DFT results

Formula	Symmetry	Functional	net magnetic moment μ [μB/atom]
Cu2Ti3O8	C2/m	r2SCAN+U	0.00
CsHg3Cd3GeAs3Se12	R3	r2SCAN+rVV10	0.00